Calculated properties

crystal & symmetry & case & method & energy of substitution [eV] \\
\hline
NbMoSi$_2$C$_4$ & P3m1 & Sb$_{Si}$ center (site 1 of 2), site fraction 1/8 & r2SCAN meta-GGA & 2.80 \\